Calculated properties

| crystal | system | method | remark | result |
|---|---|---|---|---|
| (0001) face of beta-Si3N4 carrying 6.0 NH2 and 6.0 NH groups per square nanometer | etch step (*N)2SiF2 + COF2(g) → (*N)SiF3 + *N(COF) (COF2 breaking the Si-N back bond; once the site has reacted with 1 HF; the site also has a dative bond to *NH2), in-plane cell area of 1.50 nm² | HSE06-D3(BJ)//r²SCAN+rVV10 | - | computed gap of the thin slab with its surface states (before the step) 4.39 eV; highest occupied level of the slab (before the step, relative to vacuum) -5.19 eV; lowest unoccupied level of the slab (before the step, relative to vacuum) -0.80 eV; computed gap of the thin slab with its surface states (at the transition state) 4.89 eV; computed gap of the thin slab with its surface states (with the products adsorbed) 4.78 eV |
| clean Si(111)-2×2 with adatoms | reaction SiH3Cl(g) → SiH2Cl* + H* (dissociative adsorption; SiH2Cl goes to the Si rest atom and H to the Si adatom) at an adatom and the nearest rest atom (bare Si and bare Si), simulation cell of area 1.54 nm² | HSE06-D3(BJ)//r²SCAN+rVV10 | its k-points omit Γ, so the gap may be too wide | computed gap of the thin slab with its surface states (before the step) 1.11 eV; highest occupied level of the slab (before the step, relative to vacuum) -5.26 eV; lowest unoccupied level of the slab (before the step, relative to vacuum) -4.16 eV; computed gap of the thin slab with its surface states (at the transition state) 1.01 eV; computed gap of the thin slab with its surface states (with the products adsorbed) 1.00 eV |
| α-cristobalite SiO2(101) with 4.9 single silanols per nm² | etch step (*O)3Si(OCH3) + HF(g) → (*O)3SiF + CH3OH(g) (HF replacing OCH3), 1.63 nm² cell | HSE06-D3(BJ)//r²SCAN+rVV10 | - | computed gap of the thin slab with its surface states (before the step) 7.31 eV; highest occupied level of the slab (before the step, relative to vacuum) -8.57 eV; lowest unoccupied level of the slab (before the step, relative to vacuum) -1.26 eV; computed gap of the thin slab with its surface states (at the transition state) 7.60 eV; computed gap of the thin slab with its surface states (after the step, with any gaseous product gone) 7.76 eV; highest occupied level of the slab (after the step, with any gaseous product gone, relative to vacuum) -9.17 eV |
| hydrogen-passivated Si0.5Ge0.5(100)-2×1 surface with a single H bonded to every dimer atom | etch step (*GeH)(*Si)2SiH + HF(g) → (*Si)2SiHF + *GeH2 (HF breaking the Si-Ge dimer bond), initial d(Si–H) = 1.49 Å, d(Si–Si) = 2.35 and 2.36 Å, d(Si–Ge) = 2.46 Å at the reacting Si, 2.46 Å bond cleaved, 1.22 nm² supercell | r²SCAN+rVV10 | its k-points omit Γ, so the gap may be too wide; one random arrangement of the alloy | computed gap of the thin slab with its surface states (before the step) 1.68 eV; computed gap of the thin slab with its surface states (at the transition state) 1.53 eV; computed gap of the thin slab with its surface states (with the products adsorbed) 1.71 eV |